HISS gives a complex of one oxygen vacancy and one added hydrogen atom near the boundary between an amorphous Al2O3 film and bixbyite-phase In2O3(001) (1.2 Å from interface 1 on the amorphous Al2O3 side) (remark: one site in one model; a lower structure may be missing; the passivant doesn't stay bonded at the defect; includes a wider rearrangement of the stack; its depth differs with its charge; not checked against measurements) a ΔEr (exothermic if negative) for passivation with H2 molecules as the atom source or sink, at εF = midgap of In2O3 (bixbyite) of -2.26 eV.
HISS predicts that a Si dangling bond (backed by three Si) with added H near the interface of SiO2 on Si(001) (0.8 Å into the Si from interface 2) (remark: one site in one model; a lower structure may be missing; the same calculation in HSE06 missed its lab check) has a passivation reaction energy ΔEr (products minus reactants, H2 molecules as the atom reservoir, EF at mid-gap of Si) of -1.22 eV.